r²SCAN+D4 run on ZrSeS (P3m1) finished: lattice thermal conductivity along the most conductive direction at 300 K (dispersion-corrected r2SCAN) = 12.0 W/m·K
DFT (r2SCAN) run on rock-salt ScS (Fm-3m) finished: formation enthalpy = -2.1 eV atom⁻¹ [lab value: formation enthalpy = -413 kJ/mol (NaCl type, 298 K)]